DFT results

Experimentally, NbN (NaCl type, Fm-3m) at ambient pressure has a density of 8.4 g/cm³. Experimentally, NbN (WC type, P-6m2) at ambient pressure has a = 2.95, c = 2.772 Å (N-deficient, NbN0.80-NbN0.90). According to GGA-PBEsol, WC-type NbN (space group P-6m2) (at 9 GPa) has a lattice parameter a of 2.903 Å, a c-axis lattice parameter of 2.831 Å, a D_calc of 8.594 g/cc, a mean nearest-neighbor separation of 2.194 Å, a d_min(N–first shell) of 2.194 Å and a distance from N to its farthest first-shell neighbor of 2.194 Å. At the SevenNet-l3i5 (machine-learned potential) level, Co2PtNi5 (space group No. 123) shows a softest optical mode frequency at q = 0 (negative if unstable) of 112.7 cm^-1. According to GGA-PBE, MgCuMn4O8 (space group No. 216) has a calculated energy band gap of 0.00 eV. According to PET-MAD-S 1.6 (machine-learned potential), V6CN2 (space group No. 149) has a polycrystalline shear modulus in the Voigt-Reuss-Hill approximation of 126.7 GPa, an E_VRH of 325.4 GPa, an elastic constant C11 of 412.0 GPa, an elastic constant C12 of 161.1 GPa, an elastic constant C13 of 182.2 GPa and an elastic constant C33 of 392.2 GPa.